r2SCAN+U gives lanthanum copper oxide (La₃CuO₆) in P2/m, #10 a shear modulus of 53 GPa and a Young's modulus of 141 GPa.
PBE0 gives LaZrSbO₆ in P312, #149 a calculated least direct gap of 5.90 eV, a calculated band gap with spin-orbit coupling of 5.89 eV, a density of 5.72 g/cm³ and an energy above competing phases of 43 meV/atom.
r2SCAN meta-GGA gives zinc indium tin oxide (ZnIn₂SnO₆) in R3, #146 a density of 7.02 g/cm³, an energy above competing phases of 40 meV/atom and a cohesive energy of 4.43 eV/atom.
r2SCAN meta-GGA gives aluminium oxide in C2/m, #12 a formation energy of -3.23 eV/atom. Measurements on Al2O3 (corundum, R-3c) find a formation enthalpy of -1675.7 kJ/mol (single crystal, 298.15 K, combustion calorimetry).
AMSET without the carriers' screening of phonons (r2SCAN's bands fitted to HSE06's, with spin-orbit coupling) gives Ge₃SiTe₆ in P1, #1 a mobility of electrons at 600 K by AMSET of 6 cm²/(V s), a peak power factor with electrons at 600 K by AMSET of 5.9 μW/(cm K²), a Seebeck coefficient with 10¹⁹ electrons per cm³ at 600 K by AMSET of -465 μV/K, a peak figure of merit with electrons at 600 K for an assumed lattice of 0.31, a mobility of electrons at 600 K by AMSET along the second-best axis of 5 cm²/(V s) and a rate at which polar phonons scatter electrons in the pure crystal at 600 K of 118.3 per ps.
r2SCAN meta-GGA predicts that erbium cobalt boride (ErCoB₄) in Cmmm, #65 (remark: 4f moments left out) has a magnetic moment of 0.00 μB/atom.
HSE06, on the structure from r2SCAN, of the electrons alone, at long wavelengths gives gadolinium tungstate in Ia3̄d, #230 a refractive index of 1.651 and a birefringence of 0.000.
strained cells' levels (r2SCAN, without spin-orbit coupling) predicts that Ag2HgSiTe4 in Pc (temperature: 600, bands: hse06, carriers: electrons, doping: 19) has an electrons' deformation potential of 5.8 eV.
r2SCAN+rVV10 predicts that Y2CTe in R-3m has a density of 5.94 g/cm³, an energy above competing phases of 6 meV/atom, a cohesive energy of 5.84 eV/atom and a states at Fermi level of 0.08 per eV per atom.
strained cells' levels (r2SCAN, without spin-orbit coupling) gives AgAu2Ge2Si3P6 in I-42m (temperature: 900, bands: hse06, carriers: holes, doping: 19) a holes' deformation potential of 2.8 eV.
r2SCAN meta-GGA gives Na₃B₇O₁₂ in F4̄3c, #219 a calculated band gap of 5.19 eV.
r2SCAN+rVV10 predicts that GeAs in R3m has a bulk modulus of 36 GPa.
r2SCAN meta-GGA gives RhVO4 in Cmcm a calculated band gap of 0.76 eV.
r2SCAN meta-GGA predicts that the (110) half-Heusler LiCdSb surface has a surface energy of 0.43 J/m2.
r2SCAN+U gives NaPb₂Mn₂V₃O₁₂ in I4₁/acd, #142 a shear modulus of 39 GPa and a Young's modulus of 104 GPa.
r2SCAN meta-GGA gives AlZrV2O6 in R3 a largest atomic moment of 1.83 μB, a magnetisation of 0.00 T and a lead of parallel spins over the best other order of -7 meV per magnetic atom.
r2SCAN+rVV10 predicts that the (110) surface of HgAl2Te4 in Pc has a surface energy of 0.45 J/m2.
Ziman's formula (on r2SCAN's electron-phonon coupling, with PBEsol's spin-orbit correction) predicts that hafnium oxide (Hf₃O₂) in R3̄c, #167 (spin-orbit: if heavy) has a rise of the phonon-limited resistivity with temperature at 300 K in r2SCAN, with any correction for spin-orbit coupling of 0.380 % per K.
Boltzmann equation in the hybrid HSE06 gives copper tantalum oxide (Cu₂Ta₄O₁₁) in C2/c, #15 (temperature: 300) a mean lattice thermal conductivity in HSE06 at 300 K of 2.56 W/(m K), a mean width of the phonons, as a share of their frequency, in HSE06 at 300 K of 3.0 % and a share of the lattice thermal conductivity that is tunnelling between modes at 300 K by the Boltzmann equation in HSE06 of 25.23 %.
r2SCAN meta-GGA predicts that a (100)-oriented surface of palladium platinum gold oxide (Pd₁₉Pt₂Au₆O₃₀) in Immm, #71 has a work function of 5.54 eV.
r2SCAN meta-GGA gives Cu₅ZnGe₆O₁₈ in P2/m, #10 a largest atomic moment of 0.68 μB, a magnetisation of 0.00 T and a lead of parallel spins over the best other order of -27 meV per magnetic atom.
Boltzmann equation in PET-MAD, on a structure that the potential relaxed and DFT didn't gives cesium bismuth antimonide (Cs₄BiSb₃) in P1̄, #2 (temperature: 300) a mean lattice thermal conductivity at 300 K by the Boltzmann equation in a learned potential of 0.31 W/(m K), a lattice thermal conductivity in its best direction at 300 K by the Boltzmann equation in a learned potential of 0.42 W/(m K), a lattice thermal conductivity in its worst direction at 300 K by the Boltzmann equation in a learned potential of 0.21 W/(m K), a ratio of the best direction's lattice thermal conductivity to the worst's at 300 K by the Boltzmann equation in a learned potential of 2.00, a mean lattice thermal conductivity with one isotope of each element at 300 K by the Boltzmann equation in a learned potential of 0.31 W/(m K) and a mean width of the phonons, as a share of their frequency, at 300 K by the Boltzmann equation in a learned potential of 4.54 %.
r2SCAN meta-GGA predicts that platinum silicide (PtSi₂) in P4/mmm, #123 has a density of 8.61 g/cm³, an energy above competing phases of 437 meV/atom, a cohesive energy of 5.02 eV/atom and a states at Fermi level of 0.31 per eV per atom.
r2SCAN meta-GGA gives the (01-15) surface of Na2LiTaNb2O6 in R3m (remark: may be polar) a surface energy of 1.76 J/m2.
r2SCAN meta-GGA predicts that a (100)-oriented surface of HfTa₈MoGa₂ intermetallic in Cccm, #66 has a work function of 3.85 eV.
r2SCANh, of the electrons alone, at long wavelengths predicts that MgTe in Fm-3m has a birefringence of 0.000 and a refractive index of 2.691.
HSE06 hybrid DFT gives magnesium hafnium nitride (Mg₄HfN₄) in P3̄m1, #164 a calculated band gap of 0.00 eV.
HSE06 hybrid DFT predicts that CeHfSbO₆ in P3̄1c, #163 has a calculated band gap of 3.41 eV.
r2SCAN meta-GGA gives calcium tantalum oxide (CaTa₄O₁₁) in P6₃22, #182 a magnetic moment of 0.00 μB/atom.
r2SCAN meta-GGA gives Sr₄AgHgSnSb in P4/mmm, #123 a calculated band gap of 0.00 eV.
r2SCAN meta-GGA gives Ni5Al6O14 in P-1 (remark: the magnetic order is undecided) a magnetic moment of 0.08 μB/atom.
r2SCAN meta-GGA predicts that lanthanum metaborate in R3, #146 has a shear modulus of 107 GPa and a Young's modulus of 265 GPa.